Computed values

When Ca7SnTa12O38 (R3) is calculated with r2SCANh, the calculated band gap with spin-orbit coupling is 3.19 eV, the density is 6.61 g/cm³ and the energy above competing phases is 131 meV/atom.
When AgCuZnGeTe4 (I-4) is calculated with HSE06, the magnetic moment is 0.00 μB/atom.
When Cs3Ag3Bi2 (R-3m) is calculated with r2SCAN, the volume is 39.1 Å³/atom.
We ran r2SCAN on interstitial B in Sc3MoN4 (P2/c) and found that its volume that one added B atom takes up is 8.8 Å³ and its change of the cell's net moment with one B atom added is 0.86 μB.